| formula | space group | system | theory | remark | calculated E_g [eV] | expt. |
|---|---|---|---|---|---|---|
| RuAsSe | P21/c | - | GGA-PBEsol | - | 0.70 | - |
| K2NaLiTeSe | I212121 | - | evGW0@r²SCAN | - | 4.02 | - |
| Cd2HgSTe2 | P3m1 | - | HSE06 | - | 0.43 | - |
| MgTiAuLi | F-43m | - | HSE06 | - | 0.73 | - |
| InGa3Al4P8 | R3m | - | DD-RSH-CAM | - | 1.92 | - |
| C15 TiCr2 | - | (001) biaxial strain, ε = +3% | HSEsol | - | 0.00 | - |
| CaZnSi3 | I4mm | - | HSE06 | - | 0.00 | - |
| ScSb3Se4Te2 | Cm | - | HSE06+D3(BJ) | - | 0.91 | - |
| MoRu2Ni | P-6m2 | P = 1.5 GPa | HSE06 | - | 0.00 | - |
| θ-Al2Cu | I4/mcm | - | LDA | - | 0.00 | band gap = 0 eV (Al2Cu type, a metal, no gap) |
| Zr2TaNbO8F2 | P2 | - | DD-r²SCANH | - | 5.84 | - |
| Fe4Pd5 | I4/mmm | - | HSE06 | doubtful: it relaxed to a cell whose proportions differ from the given one's by over 8% | 0.00 | - |
| FeCd2Ag | P4/mmm | - | HSE06 | - | 0.00 | - |
| Ti2Au3 | P4/nmm | - | vdW-DF2 | - | 0.00 | - |
| W3Fe | Fm-3m | - | AM05 | not the ground state | 0.00 | - |
| AuIn3P2Te2 | P-4m2 | - | r²SCAN+D3(BJ) | - | 0.00 | - |
| KBr2 | C2/m | - | HSE06 | - | 3.39 | - |
| β-Ga2O3 | C2/m | (001) biaxial strain, ε = +1% | LDA | - | 2.12 | unstrained Ga2O3 (C2/m): band gap = 4.85 eV (300 K) |
| Ti3Ru3C2N4 | P3m1 | - | HSE06 | - | 0.00 | - |
| YSeO | Cmce | - | r²SCAN | - | 0.49 | - |
| TiO2 | Pna21 | same cell size and shape as GeO2 | vdW-DF3-opt2 | - | 3.89 | unstrained TiO2 (phase not stated): band gap = 3.2 eV (bulk) |
| In2Al5As4Bi3 | R3m | +0.8% strain applied along the [1-100] axis | HISS | - | 0.00 | - |
| ZrV2N3 | R32 | on the lattice of ZrNb2N3 | HSE06 | - | 0.00 | - |
| Ta3Mo | Immm | - | HISS | - | 0.00 | - |